| Formula | Space group | Case | Functional | Remark | Result | measured |
|---|---|---|---|---|---|---|
| orthorhombic copper silicide Cu13Si2 | Cmcm | - | r²SCAN | - | volume per atom 11.5 Å³/atom | - |
| SrThN2 | R-3m | - | HSE | or more | HSE06 minimum direct CB1–CB2 splitting near the CBM 3 eV | - |
| (101) tetragonal sodium calcium arsenide NaCaAs surface | P4/nmm | - | r2SCAN+rVV10 | - | E_vac − E_VBM 3.54 eV | - |
| SrZn2As2 | Pnma | - | the study of doping limits (r2SCAN+rVV10, against HSE06's band edges) | - | p-type doping limit above the VBM -0.85 eV; n-type doping limit below the CBM 0.32 eV | - |
| rhombohedral zinc nickel iron oxide Zn7Ni8FeO16 | R-3m | - | r2SCAN+U | - | density 6.79 g/cm3; energy relative to competing phases 65 meV per atom | - |
| Nb5Si2As | I4/mcm | - | r²SCAN | - | bulk modulus B 201 GPa | - |
| HoCrB4 | Pbam | - | HSE | 4f moments left out | max. atomic moment 2.11 μ_B; saturation magnetization 0.00 T | - |
| tetragonal ZnBeSi2P4 | I-4 | Mn in an interstitial position | r2SCAN, against HSE06's band edges | - | donor ionization energy ΔED from the conduction band edge 0.65 eV; energy separation between the deepest defect level and the nearest band edge 0.91 eV | - |
| (112) tetragonal Ba-Au-Zn compound BaAu2Zn2 surface | P4/nmm | - | r2SCAN+rVV10 | - | γ_surf 0.85 J/m2 | - |
| (101) orthorhombic Tc-Fe-Al compound Tc3FeAl4 surface | Pmma | - | r²SCAN | - | workfunction 4.23 eV | - |
| cubic aluminum antimonide AlSb | F-43m | - | r2SCANh | - | calculated minimum vertical gap between the valence and conduction bands 2.52 eV; density 4.22 g/cm3; energy relative to competing phases -307 meV per atom | smallest direct gap = 2.22 eV (zincblende), density = 4.218 g/cm³ (sphalerite) |
| monoclinic ordered Mg0.4375Hg0.5Zn0.0625O | C2/m | - | r2SCANh | - | magnetic moment 0.00 μB/atom | - |
| SrWN3 | P1 | - | r²SCAN | - | bulk modulus B 114 GPa | - |
| (121) orthorhombic yttrium vanadium oxide YVO3 surface | Pnma | - | the study of adsorption in HSE06+D4 (starting from r2SCAN's structures) | - | H2O adsorption energy (HSE06+D4) -1.27 eV; NH3 adsorption energy (HSE06+D4) -1.45 eV; HSE06-D4 relative adsorption energy ΔΔE_ads(H2O − NH3) 0.19 eV | - |
| WIr7 | Fm-3m | - | r²SCAN | - | calculated band gap 0.00 eV | - |
| (301) tetragonal Pd-Cu-Sn compound Pd6CuSn2 surface | P42/mnm | slab: large | the study of adsorption in BEEF-vdW (on RPBE's structures) | - | BEEF-vdW ensemble uncertainty in the O adsorption energy 0.19 eV | - |
| cubic niobium germanide NbGe | P213 | - | r²SCAN | - | volume per atom 16.9 Å³/atom | - |
| (111) cubic sodium palladium phosphide Na3Pd20P6 surface | Fm-3m | - | the study of adsorption in HSE06+D4 (starting from r2SCAN's structures) | - | hydrogen adsorption energy E_ads at the HSE06-D4 level -0.69 eV; sulfur adsorption energy E_ads at the HSE06-D4 level -1.70 eV; HSE06-D4 adsorption energy of H relative to that of S 1.01 eV | - |
| (001) tetragonal Fe-Al compound Fe4Al3 surface | I4/mmm | - | r²SCAN | on (001), next to Al, at a higher saddle than the lowest, with the bond at 1.21 Å | r2SCAN TS energy for N2 dissociation relative to the gas-phase molecule and clean surface 1.166 eV | - |
| (100) rocksalt HfC surface | - | - | r²SCAN | - | energy of hydrogen adsorption with the regularized-restored SCAN (r²SCAN) functional -0.516 eV | - |
| (010) monoclinic gallium aluminum telluride GaAlTe3 surface | Cc | - | r²SCAN | on (010), nearest to Al and Te | ΔE‡_diss(H2*, r²SCAN) 0.94 eV; activation barrier Ea for dissociative adsorption of H2(g) calculated with the r2SCAN functional 0.877 eV; r2SCAN dissociative adsorption energy of H2 (adjacent fragments) 0.74 eV; r2SCAN TS energy for H2 dissociation relative to the gas-phase molecule and clean surface 0.88 eV | - |
| hexagonal yttrium nickel silicide Y2Ni12Si7 | P-6 | - | r²SCAN | - | magnetic moment 0.00 μB/atom | - |
| Li2CdSiSe4 | I-4 | - | r2SCAN+rVV10 | - | volume per atom 23.9 Å³/atom | - |
| orthorhombic hafnium aluminum nitride Hf4AlN2 | Cmcm | - | r²SCAN | - | modulus of rigidity (G) 105 GPa; Young's modulus (Y) 265 GPa | - |
| rhombohedral zinc scandium gallium oxide Zn3ScGaO6 | R3m | - | HSE06 with spin-orbit coupling where it matters, at 300 K | - | HSE06 electron DOS mass 0.35 m_e | - |
| ZnBeSe2 | I-42d | (102) surface | r²SCAN | - | E_vac − E_VBM 6.12 eV | - |
| monoclinic BS2 | P21/c | - | GW (G0W0@r2SCAN) | - | calculated band gap 4.07 eV | - |
| hexagonal neodymium platinum boride NdPt2B | P6222 | - | r²SCAN | - | modulus of rigidity (G) 46 GPa; Young's modulus (Y) 126 GPa | - |
| hexagonal zirconium iron silicide Zr2Fe3Si | P63/mmc | - | r²SCAN | - | minimum swap energy ΔE_swap over pairs of unlike atoms 0.84 eV | - |
| Cu2InGaS4 | I-42m | - | r²SCAN | - | volume per atom 19.8 Å³/atom | - |
| tetragonal strontium copper magnesium oxide Sr7Cu8MgO16 | I-4m2 | - | r2SCAN+U | - | volume per atom 12.9 Å³/atom | - |
| monoclinic lanthanum gallium germanide La2GaGe2 | C2/m | - | r2SCAN+rVV10 | - | volume per atom 25.0 Å³/atom | - |